DFT results

Ir [Fm-3m, cubic], substrate-free layer, 3 nm thick, parallel to the (110) plane, at 300 K, for charge transport in the [1-10] direction in a slab of 22 atomic planes by r²SCAN (remark: not checked against measurements) → ballistic-limit G/W (chemical potential shift Δμ = -0.2 eV) 57.6 G₀/nm, ballistic-limit G/W (chemical potential shift Δμ = -0.1 eV) 57.8 G₀/nm, ballistic-limit G/W (chemical potential shift Δμ = +0.1 eV) 60.4 G₀/nm, ballistic-limit G/W (chemical potential shift Δμ = +0.2 eV) 62.4 G₀/nm
W on the Si site at the (011) twin boundary in MnP-type NiSi, solute swapped for a Si atom 1.5 Å from the plane of the boundary, one per 0.66 nm² of boundary area by r²SCAN (remark: not checked against measurements) → energy of the segregated solute minus that of the solute on a substitutional site in bulk NiSi 0.00 eV